First-principles data

crystal & symmetry & theory & result \\
\hline
Fe$_4$NbZr & P$\bar{3}$m1 & r²SCAN & Zr magnetic moment -0.64 μB; Nb magnetic moment -0.38 μB \\
Co$_4$ZrGe$_2$ & P4$_2$/mnm & r²SCAN & Zr magnetic moment 0.03 μB; Co magnetic moment 1.68 μB \\
Ni(H2PO2)2·6H2O & C2/c & r2SCAN+rVV10 & Ni magnetic moment 1.71 μB \\
Eu$_2$Cl$_5$ & C2/c & r2SCAN+rVV10 & Eu magnetic moment 6.45 μB \\
Pt$_5$NiFe$_2$ & Pbam & r²SCAN & Fe magnetic moment 3.51 μB; Ni magnetic moment 1.02 μB \\
Zn$_6$RhMn & P$\bar{6}$m2 & r²SCAN & Mn magnetic moment 3.66 μB; Rh magnetic moment 0.06 μB \\
Eu5Rh2 & C2/c & r²SCAN & Rh magnetic moment -0.30 μB \\
CaMg14CrO16 & Pmmm & r2SCAN+U & Cr magnetic moment 3.07 μB \\
Ti6PtSn & Pm-3 & r²SCAN & Ti magnetic moment 0.05 μB \\
V$_3$RbF$_9$ & P6/mmm & r2SCAN+U & V magnetic moment 1.79 μB \\
CuInCr4S8 & R3m & r²SCAN & Cu magnetic moment -0.14 μB; In magnetic moment 0.04 μB \\
PdNiBa$_2$Sb$_2$ & P$\bar{6}$m2 & r2SCAN+rVV10 & Ni magnetic moment 0.39 μB \\